First-principles data

crystal & space group & method & remark & bulk modulus [GPa] \\
\hline
SrMg$_{2}$Ag & Cmcm & PBEsol & - & 35 \\
Sc$_{4}$CNO$_{2}$ & I4/mmm & PBEsol & - & 196 \\
LiFeHfTiO$_{6}$ & R3 & r2SCAN & - & 148 \\
ZrSnGeSiO$_{8}$ & Pm & MACE-MPA-0 (machine-learned potential) & - & 206 \\
Zn$_{4}$Hf$_{3}$SnO$_{12}$ & P$\bar{1}$ & MACE-MPA-0 (machine-learned potential) & - & 173 \\
Fe$_{2}$Co$_{5}$Pt & R3m & EAM (force field) & - & 164 \\
AgHg$_{2}$InSe$_{3}$S & Cm & PET-MAD-S 1.6 (machine-learned potential) & - & 44 \\
Sc$_{2}$SbS & R3m & PET-OMAD-S (machine-learned potential) & - & 83 \\
Pd4Hg3 & Immm & r2SCAN & - & 134 \\
V5Ir4Pt & P4/mmm & PBEsol & - & 293 \\
Al$_{2}$GeO$_{5}$ & Cmcm & rigid-ion Morse (force field) & doubtful: it relaxed to a cell whose proportions differ from the given one's by over 8% & 207 \\
CoPdNi$_{2}$ & P3m1 & MACE-MPA-0 (machine-learned potential) & - & 194 \\